Calculated properties

HISS run on tetragonal Rh4Cu [I4/m, no. 87] finished: calculated band gap = 0.0 eV
r2SCAN meta-GGA run on trigonal GaAl3P3As [P3m1, no. 156] finished: calculated band gap = 1.8 eV
r2SCAN meta-GGA run on monoclinic Sr2CoReO6 (010) [P21/c, no. 14], film 5.5 angstroms in thickness (remark: not the ground state) finished: calculated band gap = 0.3 eV
GGA-PBEsol run on rhombohedral LaAgSeTe (11-20) [R-3m, no. 166], film 7.1 angstroms in thickness finished: calculated band gap = 1.3 eV
HSEsol run on hexagonal V2AlN (11-20) [P63/mmc, no. 194], film 7.1 angstroms in thickness finished: calculated band gap = 0.0 eV
HISS run on monoclinic CdC4N2H4Cl2 (100) [C2/m, no. 12], film 17.3 angstroms in thickness finished: calculated band gap = 4.3 eV
GGA-PBEsol run on tetragonal AgFeRh4Al2 [P4/mmm, no. 123] finished: calculated band gap = 0.0 eV
HSE06 hybrid DFT run on CdZn2STe2 [P3m1], (11-20) surface, 6.4 Å film finished: calculated band gap = 2.6 eV
HSEsol run on tetragonal Au3In4Sn2 (100) [I-4m2, no. 119], film 4.6 angstroms in thickness finished: calculated band gap = 0.0 eV
r2SCAN meta-GGA run on orthorhombic HfTi2N (100) [Cmmm, no. 65], film 6.8 angstroms in thickness finished: calculated band gap = 0.0 eV
HSEsol run on tetragonal Ba2Ti2O5 [P4/mmm, no. 123] finished: calculated band gap = 0.0 eV
HSE06 hybrid DFT run on Sc2S3 [Fddd], (010) surface, 7.7 Å film finished: calculated band gap = 2.2 eV; vs experiment: bulk Sc2S3 (Fddd): band gap 2.78 eV